Computed values

formula & space group & system & functional & nearest-neighbour Ta–P distance, charge state +5 [Å] & nearest-neighbour Ta–P distance, charge state +4 [Å] & nearest-neighbour Ta–P distance, charge state +2 [Å] & nearest-neighbour Ta–Al distance, charge state +1 [Å] & nearest-neighbour Ta–Al distance, charge state 0 [Å] & nearest-neighbour Ta–Al distance, charge state -1 [Å] \\
\hline
ordered In$_{0.5}$Al$_{0.5}$P & P$\bar{4}$m2 & Ta interstitial (Ta$_\text{i}$) & DD-RSH-CAM & 2.38 & 2.40 & 2.68 & 2.66 & 2.66 & 2.62 \\